DFT results

formula & space group & functional & remark & mixing enthalpy with respect to P-62m CaHgP and P-62m CaHgAs [meV per atom] \\
\hline
Ca₃Hg₃AsP₂ & P-62m & r2SCAN & doubtful: it includes the strain energy of another functional's geometry & 1.860 \\